Computed values

Crystal	Case	Method	Remark	Defect level (+5/+4) above E_V of a-InGaZnO4 [eV]
near-interface O vacancy with added NH, for a-SiO2 on a-InGaZnO4	distance from interface 1 into the amorphous InGaZnO4: 6.4 Å	HSE06	one site in one model; a metastable level; the glass itself may hold the carrier; the passivant doesn't stay bonded at the defect; includes a wider rearrangement of the stack; an unsure charge correction; this method missed its lab check	1.75